Formula & Case & Functional & Remark & Result \\
\hline
oxygen vacancy with adjacent nitrogen substitution (2 N for 2 O) close to the interface of amorphous SiO$_2$ on amorphous InGaZnO$_4$ (model 2) & at a depth of 1.3 Å in amorphous InGaZnO$_4$ from interface 2 & TASK & one site in one model; the glass itself may hold the carrier; a nearby site is lower; a lower state of another sort isn't counted; the defect moves or rebonds away from this site; includes a wider rearrangement of the stack; an unsure charge correction; the same calculation in HSE06 missed its lab check & E$_t$ − E$_v$ (+4/+3), a-InGaZnO$_4$ 0.33 eV; E$_t$ − E$_v$ (+3/0), a-InGaZnO$_4$ 0.58 eV \\
defect complex of an oxygen vacancy and an added nitrogen atom near the a-Al$_2$O$_3$/a-InGaZnO$_4$ heterointerface & at a depth of 0.2 Å in amorphous InGaZnO$_4$ from interface 1 & HSE06 & one site in one model; a metastable level; the glass itself may hold the carrier; includes a wider rearrangement of the stack; this method missed its lab check & E$_t$ − E$_v$ (+4/+3), a-InGaZnO$_4$ 2.15 eV \\
defect complex of an oxygen vacancy and an added hydrogen atom near the a-HfO$_2$/a-InGaZnO$_4$ heterointerface & at a depth of 0.0 Å in amorphous HfO$_2$ from interface 1 & HISS & one site in one model; the glass itself may hold the carrier; the passivant doesn't stay bonded at the defect; includes a wider rearrangement of the stack; its depth differs with its charge; the same calculation in HSE06 missed its lab check & E$_t$ − E$_v$ (+3/+1), a-InGaZnO$_4$ 3.30 eV \\